DFT results

We ran r2SCAN on a neutral Al-site vacancy in AlTi₃N₄ in No. 215 (32-atom host supercell) and found that its average outward relaxation of the first-neighbor shell around the defect is 0.304 Å and its largest displacement of a host atom is 0.304 Å.
When the (100) surface of Ba2Ni5Ge4 in C2/m (16.2 Å film) is calculated with PBEsol, the vacuum work function is 3.02 eV.
We ran MACE-MPA-0 (machine-learned potential) on CuSn₂O₃ in No. 129 (remark: doubtful: it includes the strain energy of another functional's geometry) and found that its heat of formation is -1.14 eV/atom.
We ran PBE on a W-on-Ti substitution in rock-salt TiN (substitution level 1/16) and found that its electronic DOS in a window of about ±0.4 eV centered on the Fermi energy is 0.389 states/eV per atom.